Simulation summary

- BCl5H3NPbSi in P21/m: rVV10 (remark: without LO-TO splitting) highest zone-center phonon 1852 cm-1
- BiPd2 in Cmc21: MACE-MPA-0 (machine-learned potential) (remark: without LO-TO splitting) highest zone-center phonon 146 cm-1
- Al5Co2Ru3 in R-3m: PET-OMat-S (machine-learned potential) (remark: without LO-TO splitting) highest zone-center phonon 346 cm-1
- BaO6PbSn2 in Amm2: PBEsol (remark: without LO-TO splitting) highest zone-center phonon 722 cm-1
- FrCs2Ag3Sb2 in R-3m: PBEsol (remark: without LO-TO splitting) highest zone-center phonon 200 cm-1
- CdGe2Mn3 in P6/mmm: LDA (remark: without LO-TO splitting) highest zone-center phonon 341 cm-1
- LaLiSSrTe2 in Cmcm: PET-OMAD-S (machine-learned potential) (remark: without LO-TO splitting) highest zone-center phonon 381 cm-1
- AgF6Hf in R-3: SevenNet-0 (machine-learned potential) (remark: without LO-TO splitting) highest zone-center phonon 614 cm-1
- AlNaSi in P4/nmm, +2% biaxial strain in the (001) plane, other dimensions held: PBEsol (remark: without LO-TO splitting) highest zone-center phonon 382 cm-1
- plutonium(III) oxysulfide in P-3m1, +2.4% uniaxial strain along [0001]: PBEsol (remark: without LO-TO splitting) highest zone-center phonon 393 cm-1
- AuCdY4 in P4/mmm: r²SCAN (remark: without LO-TO splitting) highest zone-center phonon 141 cm-1
- CoPdPt2 in P4/mmm: MACE-MPA-0 (machine-learned potential) (remark: without LO-TO splitting) highest zone-center phonon 209 cm-1